Task: estimate the DFT-PBEsol result for W2BSi [P-6m2].
Answer: bulk modulus B 269 GPa

Q: What does PET-OMAD-S (machine-learned potential) give for K [Im-3m, #229] (under 6 GPa pressure)?
A: The bulk modulus B is 20 GPa.
Experimentally, K (bcc, Im-3m) at ambient pressure has a bulk modulus of 3.3 GPa.

Task: estimate the PET-OMAD-S (machine-learned potential) result for ordered Mg0.75Cd0.25Te [P-43m, #215].
Answer: bulk modulus B 39 GPa

Q: What does DFT-PBEsol give for TiSiC2 [P-4m2, #115] (biaxial ε∥ = +2%, (110) plane)?
A: The bulk modulus B is 180 GPa.